{"formula": "a 2-atom Ti cluster on monolayer MoSe2", "case": "lowest form found, unreacted with the surface", "xc": "GGA-PBEsol", "remark": "the same calculation in r2SCAN+rVV10 missed its lab check", "energy gain per atom on clustering of isolated adatoms (positive if clustering is favourable) [eV]": 0.68, "single-atom removal energy, referenced to an isolated adatom on the surface [eV]": 1.36, "energy per atom relative to the bulk metal [eV]": 2.64, "cohesive energy per atom of the adsorbed cluster, including its bonding to the surface, vs. free atoms (positive = bound) [eV]": 3.18}
{"formula": "ZB gallium(III) arsenide", "case": "Mg_Ga-As_Ga associate, charge -1, atom: As with 4 As at 2.50 to 2.62 Å, part of the defect", "xc": "PBEsol ΔSCF on r2SCAN geometries", "remark": "such values missed their lab check; one k-point can split like atoms by about 0.3 eV; less sure, as charge may have moved towards the hole", "ΔBE(As 3d) vs. defect-free bulk [eV]": 0.45}
{"formula": "alpha-aluminium oxide", "case": "Nb_Al, charge 0, spin 1, about C3 symmetry, nucleus: Al with 6 O at 1.84 to 1.98 Å, 3.57 Å from the atom with the most spin, mean of 3 alike", "xc": "r2SCAN on HSE06 geometries", "spin density integrated over the atom's Voronoi cell [electrons]": 0.004}
{"formula": "(Sr, Zr) co-doped layered hexagonal AlN with 4.17% Sr and 4.17% Zr on the cation sites, layers held flat", "case": "0 GPa, Al44Sr2Zr2N48 quasirandom supercell, single configuration", "xc": "HSE06 on r2SCAN+rVV10 geometries", "remark": "not checked against measurements", "VBM position with the wurtzite VBM as zero, anion-aligned [eV]": 0.62, "CBM offset from the wurtzite phase with alignment at the anions [eV]": -0.37}
{"formula": "zinc-doped wurtzite BeO (33.3% of cation sites)", "case": "unstressed, one Be32Zn16O48 SQS, uniform polarity inversion across the flat-layer hexagonal state", "xc": "HSE06 on r2SCAN+rVV10 geometries", "calculated energy gap (at the transition state) [eV]": 4.7}
{"formula": "clean GaN(10-10) apart from one Al atom occupying the nearest like top-layer site not bonded to the site", "case": "reaction NH3(g) + CH3* → NH2* + CH4(g) (exchange with a surface group; the molecule's H atom bonds to the surface group's C atom, and the rest of the molecule stays on the surface) at a surface Ga atom, with an H-terminated N neighbour, 1.32 nm² supercell", "xc": "ωB97M-V//r2SCAN+rVV10", "remark": "not checked against measurements", "ΔE_ads before reaction (negative if bound) [eV]": -1.98, "reaction energy from separated reactants to separated products [eV]": -0.72, "reaction energy ΔE, separated reactants → adsorbed products (before desorption) [eV]": -0.64}
{"formula": "anatase TiO2 supercell of 16 formula units with 2 La and 1 W substituting for Ti", "case": "most stable arrangement identified, cell fully relaxed at 0 GPa", "xc": "HSE06 on r2SCAN+rVV10 geometries", "remark": "the same calculation in r2SCAN+rVV10 missed its lab check; the rutile cell is partly reconstructed; the rutile cell can't hold a distortion that may lower it; these methods wrongly put other TiO2 phases below rutile", "ΔE_tot w.r.t. the rutile-type phase [meV per formula unit]": -83.1}
{"formula": "COH* → CO* + H* step on a θ-CuAl2(101) slab with mixed Al/Cu termination", "xc": "optB88-vdW//rev-vdW-DF2", "remark": "the same calculation in rev-vdW-DF2 missed its lab check", "ETS − EIS, with the adsorbed reactant as initial state [eV]": 0.51}